water-phase oxidation of Ge-H in the SiGe model cluster GeH(SiH₃)₂-H by peroxyacetic acid with HF, 3 extra explicit H2O, preassociated etchant at 1 mol/L, concerted oxidation | ωB97M-V/SMD//B3LYP-D4 (remark: this method missed its lab check; the change with temperature is unreliable; B3LYP-D4 and ωB97M-V disagree, so the saddle may be misplaced; probably too high, as this functional overestimates saddles with a long O-O bond; ωB97M-V's barriers for Ge and SiGe are far above those from measured etch rates) | activation free energy at 80 °C (largest rise from the reactants or any earlier minimum): 136.1 kJ mol⁻¹ | log10 k (Eyring, per bond, k in s⁻¹, 80 °C, 1 M preassociated etchant): -7.3
the aqueous cleavage of the Si-O bond of Si(OH)F2-OH by water, 3 further explicit waters, in pure water, associative path | ωB97M-V/SMD//B3LYP-D4 (remark: this method missed its lab check; the change with temperature is unreliable) | activation free energy at 80 °C (largest rise from the reactants or any earlier minimum): 39.4 kJ mol⁻¹ | log10 of the per-bond transition state theory rate in s⁻¹ at 80 °C in pure H2O: 7.0 | activation free energy at 160 °C (largest rise from the reactants or any earlier minimum): 54.3 kJ mol⁻¹ | log10 of the per-bond transition state theory rate in s⁻¹ at 160 °C in pure H2O: 6.4
aqueous reaction in which water, with the aid of HF, breaks the Si-Br bond on post-halogen-etch silicon (modeled as the cluster Si(SiH₃)₃-Br), 3 extra explicit H2O, [etchant] = 1 M, associative pathway | ωB97M-V/SMD//B3LYP-D4 (remark: this method missed its lab check; the change with temperature is unreliable; another of the molecules may react from a side branch more easily; rough, as its top isn't a saddle) | activation free energy at 80 °C (largest rise from the reactants or any earlier minimum): 44.6 kJ mol⁻¹ | log₁₀(k_TST/s⁻¹) per bond (80 °C, [etchant] = 1 M): 6.3
the aqueous cleavage of the Si-O bond of Si(OSiH3)(OH)2-OSiH3 (a cluster model of SiO2) by F⁻, no further explicit waters, etchant at 1 mol/L, associative path | ωB97M-V/SMD//B3LYP-D4 (remark: this method missed its lab check; the change with temperature is unreliable; with so few waters the barrier may be far off) | activation free energy at 80 °C (largest rise from the reactants or any earlier minimum): 43.1 kJ mol⁻¹ | log₁₀(k_TST/s⁻¹) per bond (80 °C, [etchant] = 1 M): 6.5
H₃O⁺-mediated Hf–O bond hydrolysis in Hf(OH)₃–OHf(OH)₃ (HfO₂ cluster model) in aqueous solution, 2 more waters included explicitly, 1 mol dm⁻³ etchant, proceeds by hydrolysis | ωB97M-V/SMD//B3LYP-D4 (remark: this method missed its lab check; the change with temperature is unreliable; the metal has fewer neighbors than in many solids, so may react far more easily than its film; the metal may hold too few waters; ωB97M-V's barriers on metals are below measured ones; forms with a further bridge, which can be much lower, were left out) | activation free energy at 80 °C (largest rise from the reactants or any earlier minimum): 54.9 kJ mol⁻¹ | log₁₀(k_TST/s⁻¹) per bond (80 °C, [etchant] = 1 M): 4.8 | activation free energy at 160 °C (largest rise from the reactants or any earlier minimum): 55.1 kJ mol⁻¹ | log₁₀(k_TST/s⁻¹) per bond (160 °C, [etchant] = 1 M): 6.3
Ge-Si bond breaking by H2O, with assistance from NH₃, in the water-solvated Ge(OH)₃-SiH₃ cluster model of SiGe, 3 extra explicit H2O, [etchant] = 1 M, associative pathway | ωB97M-V/SMD//B3LYP-D4 (remark: this method missed its lab check; the change with temperature is unreliable; ωB97M-V's barriers for Ge and SiGe are far above those from measured etch rates) | activation free energy at 80 °C (largest rise from the reactants or any earlier minimum): 131.5 kJ mol⁻¹ | log₁₀(k_TST/s⁻¹) per bond (80 °C, [etchant] = 1 M): -6.6
aqueous-phase hydrolysis of the Ge-O linkage by water in the Ge(OH)₃-OGe(OH)₃ cluster representing GeO₂, 1 further explicit water, in pure water, associative path | ωB97M-V/SMD//B3LYP-D4 (remark: this method missed its lab check; the change with temperature is unreliable) | activation free energy at 80 °C (largest rise from the reactants or any earlier minimum): 80.9 kJ mol⁻¹ | log10 of the per-bond transition state theory rate in s⁻¹ at 80 °C in pure H2O: 0.9 | activation free energy at 160 °C (largest rise from the reactants or any earlier minimum): 94.7 kJ mol⁻¹ | log10 of the per-bond transition state theory rate in s⁻¹ at 160 °C in pure H2O: 1.5
the aqueous cleavage of the W-O bond of WO2(OH)-OWO2OH (a cluster model of WO3) by H3PO4, 6 further explicit waters, etchant at 1 mol/L, a path on which the metal first binds the new group | ωB97M-V/SMD//B3LYP-D4 (remark: this method missed its lab check; the change with temperature is unreliable; the vibrations don't confirm a saddle; the metal has fewer neighbors than in many solids, so may react far more easily than its film; the metal may hold too few waters; ωB97M-V's barriers on metals are below measured ones; forms with a further bridge, which can be much lower, were left out) | activation free energy at 80 °C (largest rise from the reactants or any earlier minimum): 40.0 kJ mol⁻¹ | log₁₀(k_TST/s⁻¹) per bond (80 °C, [etchant] = 1 M): 7.0 | activation free energy at 160 °C (largest rise from the reactants or any earlier minimum): 41.3 kJ mol⁻¹ | log₁₀(k_TST/s⁻¹) per bond (160 °C, [etchant] = 1 M): 8.0